{"compound": "mercuric fluoride", "space_group": "Fm-3m, cubic", "system": "(110) surface, outermost layer a half layer of HgF2, subsurface HgF2, from the bulk band edges", "method": "DFT-r2SCAN", "conduction band minimum below the vacuum level [eV]": 6.31}
{"compound": "Sr3CuPtO6", "space_group": "C2/c, monoclinic", "system": "(11-1) surface, outermost layer Sr, subsurface Sr and 2 O, from the bulk band edges", "method": "DFT-r2SCAN", "conduction band minimum below the vacuum level [eV]": 1.67}